Boltzmann equation in r²SCAN run on PbNd3O6 in R-3 finished: fraction of the phonon thermal conductivity carried by interband tunneling at 300 K (r2SCAN BTE) = 9.35 %, max/min LTC anisotropy at 300 K (DFT-r2SCAN + BTE) = 1.06, minimum principal component of κph(300 K) from the BTE at the r²SCAN level = 4.09 W/(m·K), mean phonon Γ/ω at 300 K (r2SCAN BTE) = 2.46 %, mean phonon thermal conductivity at 300 K calculated with the r2SCAN functional = 4.17 W/(m·K)
Boltzmann equation in r²SCAN, with Zr's mass set to 178.5 run on strontium zirconium phosphide SrZrP2 in No. 166, temperature: 300, grain: 20, mass of: Zr, mass: 178.5 (remark: without scattering by electrons; metallic, and in good metals electrons carry most of the heat; the lattice part leaves out scattering by electrons, so may be too high) finished: r2SCAN Boltzmann-transport lattice thermal conductivity κ_lat at 300 K, averaged over x, y and z, with the mass of one element artificially changed = 6.45 W/(m·K), largest principal value of the r2SCAN BTE lattice thermal conductivity tensor at 300 K with the mass of one element artificially altered = 7.05 W/(m·K), lattice thermal conductivity along the least conductive direction at 300 K (BTE, r2SCAN, one element's atomic mass modified) = 5.25 W/(m·K), κL,max/κL,min at 300 K (r²SCAN, BTE, mass of one element modified) = 1.34, direction-averaged κL at 300 K without isotope scattering (r2SCAN phonon BTE, modified atomic mass for one element) = 6.76 W/(m·K), r2SCAN phonon thermal conductivity in the a direction at 300 K from Boltzmann transport theory with one element's mass artificially altered = 7.05 W/(m·K)
r²SCAN+rVV10 run on chalcopyrite ZnGeSb2, (102) facet finished: surface energy per unit area = 0.7 J/m²
r²SCAN+rVV10 run on As4S4 in No. 15 finished: magnetic moment per atom = 0.0 Bohr magnetons per atom
r²SCAN+rVV10 run on thallium cadmium telluride Tl5Cd2Te5 in No. 12 finished: magnetic moment per atom = 0.0 Bohr magnetons per atom
HSE06, on the structure from r²SCAN, of the electrons alone, at long wavelengths run on lutetium molybdenum oxide LuMoO4 in No. 13 finished: refractive index n = 2.194, optical birefringence = 0.077
r²SCAN+rVV10 run on Ag3PSe4 in No. 31, (110) facet finished: surface energy per unit area = 0.4 J/m²
DFT-r2SCAN run on cadmium titanium oxide Cd3Ti2O7 in No. 36 finished: modulus of rigidity (G) = 62 GPa, modulus of elasticity in tension = 165 GPa